Computed values

| Compound | Symmetry | Case | Method | Remark | Result |
|---|---|---|---|---|---|
| tetragonal Ti₂WNbC₄ | P4mm | - | PBEsol | - | bulk modulus K 310 GPa |
| Cs2PdTe2 | Immm | - | r²SCAN | doubtful | orientationally averaged electronic relative permittivity ε_r,∞ 6.480; polarization-averaged long-wavelength refractive index 2.546 |
| trigonal Pb₃Zr₂HfO₉ | P3m1 | - | r²SCAN | - | average volume per atom 14.6 A^3/atom |
| Ba2CaSnSe3S | Pm | - | r²SCAN | - | average volume per atom 31.0 A^3/atom |
| tetragonal W₅Ti₃ | P-4m2 | - | HSE06 | doubtful | density of states N(E) averaged over approximately E_F ± 0.2 eV 0.755 states/eV per atom |
| TiZrTa2Si2 | I4mm | - | PBEsol | - | formation energy from the elements -0.65 eV per atom |
| tetragonal AlBAs₂ | P-4m2 | fixed AlBP₂ cell | LDA | doubtful: the gap is so narrow that the bands may be crossed or inverted | calculated min. direct gap 0.261 eV |
| tetragonal AuSO₄ (gold(II) sulfate) | I-4 | - | r²SCAN | - | density 6.060 g/cm^3; mean nearest-neighbor separation 1.600 Å; unit cell dimension a 6.003 Å; average Au-site bond length (4 nearest neighbors) 2.171 Å |